Crystal & Space group & Functional & Remark & Result \\
\hline
PtNiCoFe & Pmmm & vdW-DF-cx & doubtful: it includes the strain energy of another functional's geometry & enthalpy of mixing ΔH_mix from the P4/mmm end members FeCoNi2 and FeCoPt2 -20.95 meV per atom \\
Pt3NiCo2Fe2 & Fmmm & r2SCAN & - & enthalpy of mixing ΔH_mix from the P4/mmm end members FeCoNi2 and FeCoPt2 8.573 meV per atom; Poisson's ratio (Hill) 0.306; longitudinal wave velocity of the polycrystalline aggregate 4.956 km/s; polycrystalline shear wave velocity 2.621 km/s; Θ_D (elastic) 370.4 K \\